tetragonal Ni₃CuAl₄ (P4/mmm), uniaxial ε_[001] = +3%, ε⊥ = 0 by GGA-PBEsol => density of states within about 0.2 eV of the Fermi energy 0.317 states/eV per atom, strain energy per atom 7.347 meV/atom, uniaxial tensile stress (negative in compression) 6.152 GPa
trigonal BiNb₂SbS₄ (P3̄m1), biaxially strained by +1% in the (0001) plane, cell otherwise fixed by GGA-PBEsol (remark: doubtful) => density of states within about 0.2 eV of the Fermi energy 0.236 states/eV per atom
K2NiF4-type Sr₂MoO₄, at 6 gigapascals by GGA-PBE => density of states within about 0.2 eV of the Fermi energy 0.331 states/eV per atom
trigonal CdMn₃Te₄ (P3̄m1) by r²SCAN (remark: doubtful) => density of states within about 0.2 eV of the Fermi energy 0.026 states/eV per atom, spin polarisation near the Fermi level 89.01 %
Sr2ZrRuO6 (P4/mmm) by GGA-PBEsol (remark: not the ground state; doubtful) => density of states within about 0.2 eV of the Fermi energy 0.399 states/eV per atom, largest on-site spin moment 0.404 μ_B
rhombohedral HfWCN (R3m), at 15 gigapascals by r²SCAN => density of states within about 0.2 eV of the Fermi energy 0.280 states/eV per atom, average Fermi velocity 6.953 10⁵ m/s
CuAuZn2Ge2 (R3m), -3% uniaxial strain along [0001] by WC => density of states within about 0.2 eV of the Fermi energy 0.302 states/eV per atom
ZrN (P63/mmc) by r²SCAN => density of states within about 0.2 eV of the Fermi energy 0.317 states/eV per atom, average Fermi velocity 4.877 10⁵ m/s
tetragonal ScCoGa₅ (P4/mmm), lattice parameters set to YCoGa₅ values by WC => density of states within about 0.2 eV of the Fermi energy 0.335 states/eV per atom
B2 TiCo (Pm3̄m) by LDA (VWN) (remark: doubtful) => density of states within about 0.2 eV of the Fermi energy 1.389 states/eV per atom, average Fermi velocity 3.184 10⁵ m/s
trigonal Sn₂HgSeTe₂ (P3̄m1), (0001) biaxial strain, ε = -0.5% by revPBE => density of states within about 0.2 eV of the Fermi energy 0.381 states/eV per atom
TiMoN (I41md), +1.2% uniaxial strain along [100] by GGA-PBE => density of states within about 0.2 eV of the Fermi energy 0.807 states/eV per atom, strain energy per atom 1.636 meV/atom, uniaxial tensile stress (negative in compression) 3.648 GPa